Computed values

| Formula | Space group | System | Functional | Remark | Result |
|---|---|---|---|---|---|
| In2Au3PdNi3 | Cm | - | hybrid DFT (HSE06) | - | DOS within ~0.4 eV of E_F 0.336 states/eV per atom; mixing energy relative to Pd4Au3In2 and Ni4Au3In2 in the C2/m structure 19.59 meV per atom |
| Sn4Ge6SiC | Cm | - | optB86b-vdW | - | DOS within ~0.4 eV of E_F 0.137 states/eV per atom |
| Bi2SmO4Cl | P4/mmm | Ge-for-Bi substitution, 1 out of 8 | DFT (PBEsol) | - | DOS within ~0.4 eV of E_F 0.693 states/eV per atom; spin polarization near the Fermi level 95.65 %; M_tot per cell 19 Bohr magnetons; largest local spin magnetic moment μ_spin 4.923 Bohr magnetons |
| Sn4Ge3C | Cm | - | DFT (r2SCAN) | - | DOS within ~0.4 eV of E_F 0.109 states/eV per atom |
| RhIrBaO6 | P312 | neutral Li interstitial, periodic cell with 27 atoms | DFT (LDA) | doubtful: the average over energy may be far from the value at the Fermi level itself, and can even change the other way | DOS within ~0.4 eV of E_F 0.724 states/eV per atom |
| GeSi3C3Sn | P1 | - | HISS | - | DOS within ~0.4 eV of E_F 0.089 states/eV per atom |
| NiIr2ScB | P4/mmm | - | HISS | - | DOS within ~0.4 eV of E_F 0.150 states/eV per atom |
| Al2ScSi | P4/mmm | - | DFT (r2SCAN) | - | DOS within ~0.4 eV of E_F 0.376 states/eV per atom |